Simulation summary

* amorphous In-Zn oxide (In:Zn = 1:3), O atom (neighbours Zn at 1.94 Å (which has 4 O), Zn at 2.01 Å (4 O), Zn at 2.03 Å (4 O), In at 2.06 Å (5 O)), defect-free, quenched sample 3, rearranged to a lower form, 1 eV broadening, energy scale calibrated to ZnO's measured peak: r²SCAN with a full core hole (remark: such values missed their lab check; a learned potential made the glass) onset energy of the oxygen K-edge NEXAFS spectrum at the 0.25 Mb level 531.72 eV, O K-edge XAS centroid (528–548 eV) 538.87 eV, energy of the 1st of 4 peaks in the oxygen K-edge X-ray absorption spectrum 534.4 eV, E_peak (O K-edge XAS, 2nd of 4 peaks) 538.8 eV, position of the 3rd of 4 oxygen K-edge X-ray absorption peaks 543.2 eV, 4th peak energy in O K-XANES (of 4 peaks) 547.2 eV
* indium gallium oxide (amorphous, 3 In per 1 Ga), O atom (neighbours Ga at 1.85 Å (which has 4 O), In at 2.12 Å (4 O), In at 2.17 Å (6 O)), sample 2, generated by quenching, no defect introduced, smeared by 1 eV, energy axis anchored to the peak position measured for ZnO: r²SCAN with a full core hole (remark: such values missed their lab check; a learned potential made the glass) onset energy of the oxygen K-edge NEXAFS spectrum at the 0.25 Mb level 531.93 eV, O K-edge XAS centroid (528–548 eV) 537.93 eV, energy of the 1st of 3 peaks in the oxygen K-edge X-ray absorption spectrum 533.5 eV, E_peak (O K-edge XAS, 2nd of 3 peaks) 535.8 eV, position of the 3rd of 3 oxygen K-edge X-ray absorption peaks 540.2 eV
* amorphous Ga2O3 (a-Ga2O3), O atom (of a hydroxyl; neighbours Ga at 1.90 Å (which has 4 O), Ga at 2.15 Å (5 O); H at 0.970 Å; 0.97 Å from the defect) at interstitial H (charge +1; as a hydroxyl; nearest metals Ga at 2.4 Å, Ga at 2.6 Å, Ga at 2.6 Å, Ga at 3.1 Å and Ga at 3.4 Å), broadening of 1 eV, energy axis shifted so the ZnO peak matches experiment: r²SCAN with a full core hole (remark: such values missed their lab check; a learned potential made the glass; includes a lasting rearrangement of the glass) onset energy of the oxygen K-edge NEXAFS spectrum at the 0.25 Mb level 534.24 eV, O K-edge XAS centroid (528–548 eV) 539.44 eV, energy of the 1st of 2 peaks in the oxygen K-edge X-ray absorption spectrum 536.3 eV, E_peak (O K-edge XAS, 2nd of 2 peaks) 540.7 eV
* a-InGaZnO4 at a low density of 4.75 g/cm³, O atom (neighbours Ga at 1.83 Å (which has 4 O), Ga at 1.84 Å (4 O), Zn at 1.99 Å (4 O)), sample 1, generated by quenching, no defect introduced, smeared by 1 eV, energy axis anchored to the peak position measured for ZnO: r²SCAN with a full core hole (remark: such values missed their lab check; a learned potential made the glass) onset energy of the oxygen K-edge NEXAFS spectrum at the 0.25 Mb level 532.58 eV, O K-edge XAS centroid (528–548 eV) 538.74 eV, energy of the 1st of 2 peaks in the oxygen K-edge X-ray absorption spectrum 534.8 eV, E_peak (O K-edge XAS, 2nd of 2 peaks) 544.9 eV
* In-Ga-Zn oxide (amorphous, 1:1:4 metal atomic ratio), O atom (of a hydroxyl; neighbours Ga at 1.90 Å (which has 4 O), Zn at 2.04 Å (4 O); H at 0.981 Å; 0.98 Å from the defect) at interstitial H (charge +1; as a hydroxyl; nearest metals Ga at 2.4 Å, Zn at 2.6 Å, In at 2.6 Å, Ga at 3.1 Å and Ga at 3.5 Å), broadening of 1 eV, energy axis shifted so the ZnO peak matches experiment: r²SCAN with half a core hole (remark: such values missed their lab check; a learned potential made the glass) onset energy of the oxygen K-edge NEXAFS spectrum at the 0.25 Mb level 534.08 eV, O K-edge XAS centroid (528–548 eV) 540.06 eV, energy of the 1st of 2 peaks in the oxygen K-edge X-ray absorption spectrum 538.8 eV, E_peak (O K-edge XAS, 2nd of 2 peaks) 546.4 eV
* amorphous In-Ga oxide (In:Ga = 1:1), O atom (neighbours Ga at 2.11 Å (which has 5 O), In at 2.11 Å (6 O), In at 2.22 Å (5 O), In at 2.28 Å (7 O)), defect-free, quenched sample 4, 1 eV broadening, energy scale calibrated to ZnO's measured peak: LAK with a full core hole on r²SCAN geometries (remark: such values missed their lab check; a learned potential made the glass) onset energy of the oxygen K-edge NEXAFS spectrum at the 0.25 Mb level 531.73 eV, O K-edge XAS centroid (528–548 eV) 538.07 eV, energy of the 1st of 2 peaks in the oxygen K-edge X-ray absorption spectrum 533.6 eV, E_peak (O K-edge XAS, 2nd of 2 peaks) 538.0 eV
* amorphous In2O3 (a-In2O3), O atom (neighbours In at 2.03 Å (which has 6 O), In at 2.06 Å (5 O), In at 2.11 Å (6 O)), sample 3, generated by quenching, no defect introduced, smeared by 1 eV, energy axis anchored to the peak position measured for ZnO: r²SCAN with a full core hole (remark: such values missed their lab check; a learned potential made the glass) onset energy of the oxygen K-edge NEXAFS spectrum at the 0.25 Mb level 531.18 eV, O K-edge XAS centroid (528–548 eV) 538.30 eV, energy of the 1st of 2 peaks in the oxygen K-edge X-ray absorption spectrum 533.0 eV, E_peak (O K-edge XAS, 2nd of 2 peaks) 539.0 eV
* In-Ga-Zn oxide (amorphous, 10:1:1 metal atomic ratio), O atom (neighbours In at 2.07 Å (which has 5 O), In at 2.14 Å (6 O), In at 2.15 Å (5 O), In at 2.19 Å (6 O)), sample 1, generated by quenching, no defect introduced, smeared by 1 eV, energy axis anchored to the peak position measured for ZnO: r²SCAN with a full core hole (remark: such values missed their lab check; a learned potential made the glass) onset energy of the oxygen K-edge NEXAFS spectrum at the 0.25 Mb level 531.86 eV, O K-edge XAS centroid (528–548 eV) 538.85 eV, energy of the 1st of 4 peaks in the oxygen K-edge X-ray absorption spectrum 533.5 eV, E_peak (O K-edge XAS, 2nd of 4 peaks) 535.8 eV, position of the 3rd of 4 oxygen K-edge X-ray absorption peaks 538.1 eV, 4th peak energy in O K-XANES (of 4 peaks) 540.9 eV
* amorphous In-Zn oxide (In:Zn = 1:1), O atom (neighbours Zn at 1.95 Å (which has 4 O), In at 2.05 Å (5 O), In at 2.11 Å (6 O)), defect-free, quenched sample 1, 1 eV broadening, energy scale calibrated to ZnO's measured peak: r²SCAN with half a core hole (remark: such values missed their lab check; a learned potential made the glass) onset energy of the oxygen K-edge NEXAFS spectrum at the 0.25 Mb level 531.29 eV, O K-edge XAS centroid (528–548 eV) 538.71 eV, energy of the 1st of 4 peaks in the oxygen K-edge X-ray absorption spectrum 533.3 eV, E_peak (O K-edge XAS, 2nd of 4 peaks) 537.5 eV, position of the 3rd of 4 oxygen K-edge X-ray absorption peaks 542.9 eV, 4th peak energy in O K-XANES (of 4 peaks) 545.6 eV
* In-Ga-Zn oxide (amorphous, 1:3:2 metal atomic ratio), O atom (of a hydroxyl; neighbours Zn at 1.94 Å (which has 4 O), Zn at 1.98 Å (4 O), Zn at 2.16 Å (4 O); H at 0.998 Å; 1.0 Å from the defect) at interstitial H (charge +1; as a hydroxyl; nearest metals Zn at 2.2 Å, Zn at 2.4 Å, Ga at 2.4 Å, Zn at 2.5 Å and Zn at 2.5 Å), broadening of 1 eV, energy axis shifted so the ZnO peak matches experiment: LAK with a full core hole on r²SCAN geometries (remark: such values missed their lab check; a learned potential made the glass) onset energy of the oxygen K-edge NEXAFS spectrum at the 0.25 Mb level 533.91 eV, O K-edge XAS centroid (528–548 eV) 539.91 eV, energy of the 1st of 3 peaks in the oxygen K-edge X-ray absorption spectrum 535.6 eV, E_peak (O K-edge XAS, 2nd of 3 peaks) 538.6 eV, position of the 3rd of 3 oxygen K-edge X-ray absorption peaks 540.8 eV
* In-Ga-Zn oxide (amorphous, 3:1:2 metal atomic ratio), O atom (neighbours Zn at 1.90 Å (which has 4 O), In at 2.05 Å (5 O), In at 2.06 Å (6 O)), sample 1, generated by quenching, no defect introduced, smeared by 1 eV, energy axis anchored to the peak position measured for ZnO: LAK with a full core hole on r²SCAN geometries (remark: such values missed their lab check; a learned potential made the glass) onset energy of the oxygen K-edge NEXAFS spectrum at the 0.25 Mb level 531.60 eV, O K-edge XAS centroid (528–548 eV) 538.40 eV, energy of the 1st of 4 peaks in the oxygen K-edge X-ray absorption spectrum 533.6 eV, E_peak (O K-edge XAS, 2nd of 4 peaks) 537.3 eV, position of the 3rd of 4 oxygen K-edge X-ray absorption peaks 539.4 eV, 4th peak energy in O K-XANES (of 4 peaks) 544.5 eV
* amorphous In-Ga-Zn oxide (In:Ga:Zn = 1:2:1), O atom (neighbours Ga at 1.79 Å (which has 4 O), In at 2.10 Å (5 O), In at 2.20 Å (6 O)), defect-free, quenched sample 1, 1 eV broadening, energy scale calibrated to ZnO's measured peak: r²SCAN with half a core hole (remark: such values missed their lab check; a learned potential made the glass) onset energy of the oxygen K-edge NEXAFS spectrum at the 0.25 Mb level 531.18 eV, O K-edge XAS centroid (528–548 eV) 539.02 eV, energy of the 1st of 2 peaks in the oxygen K-edge X-ray absorption spectrum 534.6 eV, E_peak (O K-edge XAS, 2nd of 2 peaks) 540.1 eV